Simulation summary

PtTe (space group P-3m1), spin-orbit: if heavy
functional: the bands' velocities (r2SCAN, with PBEsol's spin-orbit correction)
Drude plasma frequency from r2SCAN, SOC-corrected where applicable: 4.11 eV

Ga2Se5 (space group I4/m), temperature: 900, bands: hse06, carriers: holes, doping: 19
functional: strained cells' stresses (r2SCAN)
longitudinal elastic stiffness given to AMSET: 56 GPa

CuVF5 (space group C2/c)
functional: r2SCAN
G-modulus: 32 GPa
elastic modulus: 80 GPa

In5As3P2 (space group C2)
functional: r2SCAN+rVV10
volume per atom: 27 Å³ per atom

wurtzite gallium phosphide, temperature: 300, mass of: P, mass: 74.9
functional: Boltzmann equation in the hybrid HSE06, with P's mass set to 74.9
wave-like tunneling fraction of κL at 300 K from the HSE06 Boltzmann transport equation with one element's atomic mass altered: 0.06 %
4ph share of the total scattering rate of heat-carrying phonons at 300 K (HSE06 phonon BTE, mass substitution on one element): 8.9 %
MFP above which phonons carry half of the heat at 300 K (HSE06 Boltzmann transport, mass of one element altered): 161.5 nm
a-axis lattice thermal conductivity at 300 K (BTE, HSE06, atomic mass of one element modified): 53.73 W/m-K
κL along b at 300 K (BTE, HSE06, one element's mass modified): 53.73 W/m-K
c-axis κL at 300 K (HSE06, phonon BTE, one element's mass modified): 51.35 W/m-K

InAl2S4 (space group Fd-3m)
functional: r2SCAN
difference in %R between polarizations (λ = 633 nm): 0 points
average interband ε2 from 800 to 2500 nm: 3.6
average C_abs/V of a small sphere in water (λ = 700–1350 nm): 23.4 μm² per μm³
average C_abs/V of a small sphere in water (λ = 400–700 nm): 3.5 μm² per μm³

InAl2Sb3 (space group Cmc21)
functional: a model fitted to full electron-phonon transport (PBEsol, on bands fitted to HSE06's, with spin-orbit coupling)
remark: not converged
optimal orientation-averaged p-type S²σ from a model fitted to full e-ph matrix elements: 17 μW/(cm K²)

Fe2CoRh (space group Fm-3m)
functional: G0W0@PBEsol
G0W0/PBEsol hot-electron lifetime at 2 eV: 2.0 fs
hot-electron inelastic scattering length at 2 eV by G0W0 starting from PBEsol: 1.6 nm
hot-electron inelastic scattering length at 5 eV by G0W0 starting from PBEsol: 1.1 nm
G0W0/PBEsol hot-hole lifetime at 2 eV: 4.9 fs
hole IMFP at 2 eV from PBEsol-based G0W0: 0.9 nm
PBEsol-based G₀W₀ electron inelastic mean free path ratio (majority over minority spin) at 2 eV: 18.0

ThHfZr4Ge2O16 (space group P2), (010) surface
functional: r2SCAN
E_surf: 1.5 J m-2

rock-salt zirconium nitride
functional: r2SCAN
r2SCAN resistivity of a square wire of width 8 nm at 300 K: 20.8 micro-ohm cm

Pb2HfTiO6 (space group R3)
functional: HSE06
calculated band-gap energy: 3.4 eV

CaPrSe2 (space group P4/mmm), spin-orbit: if heavy
functional: r2SCAN
r2SCAN square-wire resistivity ρ (w = 8 nm, T = 300 K, any SOC correction included): 38.8 micro-ohm cm

lead hexaselenohypodiphosphate (Pb2P2Se6) (space group R-3), temperature: 600, bands: hse06, carriers: holes, doping: 19
functional: strained cells' stresses (r2SCAN)
longitudinal elastic stiffness given to AMSET: 24 GPa

ZrHgCd2 (space group P4/mmm)
functional: r2SCAN with the coupling to phonons
Sommerfeld constant γ from r2SCAN: 10.28 mJ/(mol K²)

YPdGe2 (space group Cmcm)
functional: r2SCAN+rVV10
magnetic moment per atom: 0.0 Bohr magnetons per atom

WC-type hafnium monosulfide
functional: r2SCAN's bands fitted to HSE06's (with spin-orbit coupling)
signed HSE06+SOC energy gap of the underlying bands (negative = overlap): -0.20 eV

MgScZr2N4 (space group I-4m2)
functional: r2SCAN
spectral width of the transparent region above the lowest plasmon frequency: 0.86 eV
photon-energy span of the hyperbolic band: 0.07 eV
CIELAB chroma: 26
CIELAB lightness: 41
a* value: -1
b* component in CIE L*a*b* color space: -26

Pu2C3-type yttrium sesquicarbide, (321) surface plane
functional: r2SCAN
E_surf: 1.3 J m-2

Pt6HfO8 (space group Fm-3m)
functional: r2SCAN
volume per atom: 15 Å³ per atom

β-gallium(III) selenide, (010) surface plane
functional: r2SCAN
E_surf: 0.4 J m-2

TaNbMn2Co4 (space group P4/mmm)
functional: r2SCAN
calculated band-gap energy: 0.0 eV

MgPdS2 (space group C2/m)
functional: LDA
magnetic moment per atom: 0.0 Bohr magnetons per atom

Y4ZrRu2N (space group C2/c), (11-1) surface plane
functional: r2SCAN
electron work function: 3.4 eV

TaC (space group P63/mmc), (10-11) surface
functional: r2SCAN
E_surf: 2.7 J m-2
observed: TaC (phase not stated): mean surface energy 1.29 J/m² (1373 K)

1T-tantalum carbosulfide
functional: r2SCAN, for the best-conducting or the mean polarisation
lowest plasmon excitation energy (polarization-averaged or polarized along the best-conducting direction): 1.94 eV

ScTh2O2S3 (space group I4/mmm)
functional: r2SCAN
spectral width of the transparent region above the lowest plasmon frequency: 0.00 eV
photon-energy span of the hyperbolic band: 0.59 eV
CIELAB chroma: 6
CIELAB lightness: 48
a* value: -3
b* component in CIE L*a*b* color space: -6

Sb4Te2Se (space group R-3m)
functional: r2SCAN+rVV10
volume per atom: 31 Å³ per atom

Sc2SbTe (space group P63/mmc)
functional: r2SCAN+rVV10
current spin polarisation (positive for majority spin): 0.00 %
root mean square Fermi velocity: 3.97 10⁵ m/s
lowest intraband plasma frequency over all polarization directions: 2.04 eV
resistivity–MFP product: 20.1 10⁻¹⁶ Ω m²
best-axis ρλ product: 15.9 10⁻¹⁶ Ω m²
ρλ along the worst axis: 42.2 10⁻¹⁶ Ω m²

Gd2Y2O4TeCl2 (space group I4/mmm)
functional: r2SCAN
G-modulus: 40 GPa
elastic modulus: 104 GPa

barium uranate (BaUO4) (space group Pbcm)
functional: r2SCAN+U
compression modulus: 100 GPa

rutile niobium dioxide (space group P42/mnm), (100) surface plane
functional: r2SCAN+rVV10
E_surf: 1.5 J m-2

CaGe (space group Cmcm)
functional: r2SCAN
G-modulus: 38 GPa
elastic modulus: 91 GPa